DFT results

[SOGGA] ZnPt3V2(101) (P4/mmm), 10.6 Å film: net magnetic moment μ = 0.12 μ_B/atom
[DFT (PBEsol)] Ga3Cs2 (I4/mmm) (remark: without LO-TO splitting): highest phonon wavenumber at q = 0 (without LO–TO splitting) = 257 cm^-1
[DFT (PBEsol)] Sc2Rh6B (Fm-3m): bulk modulus = 221 GPa
[r2SCAN+rVV10] CrZnScO4 (Imma), neutral vacant Zn site, 28-atom cell: total magnetic moment per cell = 0.000 Bohr magnetons